Calculated properties

Y$_{2}$ScInN$_{4}$ (space group I4/mmm, No. 139), (1 0 0) surface plane, 4.8 Å thick film | PBE0 | ionisation energy: 4.12 eV
B1 zirconium mononitride, (0 0 1) surface plane, 9.1 Å thick film | GGA-PBE (remark: doubtful: it includes the strain energy of another functional's geometry) | surface energy per unit area: 1.42 J m⁻²
Ga$_{2}$AlPAs$_{2}$ (space group Imm2, No. 44) | GGA-PBE (remark: doubtful) | static ε$_{r}$: 14.1
CrO$_{3}$ (chromium(VI) oxide) (space group Ama2, No. 40), substitutional P on the O site (site 3 of 3), 16.7% P doping, -1.2% biaxial strain in the (001) plane | rVV10 | total spin magnetic moment of the cell: 5 μ_B
Cu3VSe4 (space group P-43m), Te substituting for Se, 1 in 16 | MACE-MPA-0 (machine-learned potential) | ΔE$_{sub}$: 0.49 eV
ScInO$_{3}$ (space group R32, No. 155) | SevenNet-l3i5 (machine-learned potential) | formation energy from the elements: -2.53 eV/atom
B2 iron rhodium (space group Pm$\bar{3}$m, No. 221), (1 1 0) surface plane, 4.3 Å thick film | optB88-vdW | vacuum work function: 4.74 eV
theta-aluminium oxide, neutral O vacancy (site 3 of 3), 30-atom cell, O-rich growth conditions | GGA-PBEsol | formation energy: 6.61 eV
SnSSe, two-dimensional crystal | PW91 (remark: doubtful) | ionisation energy: 6.32 eV
GaAlNP (space group R3m, No. 160), neutral Al vacancy, 28 atoms per supercell | GGA-PBE (remark: doubtful) | total spin magnetic moment of the cell: 0.483 μ_B | maximum site-projected spin moment: 0.073 μ_B
ordered Hf$_{0.25}$Zr$_{0.75}$O$_{2}$ (space group Immm, No. 71) | GLLB-SC | calculated largest energy gap near the Fermi level: 6.692 eV | calculated gap between the highest occupied and lowest unoccupied levels: 6.692 eV
FeB-type titanium monosilicide, (0 0 1) surface plane, 5.0 Å thick film | GGA-PBEsol | average nearest-neighbor distance: 2.454 angstrom | slab thickness between the outermost nuclei: 4.308 angstrom | minimum distance between any two atoms: 2.372 angstrom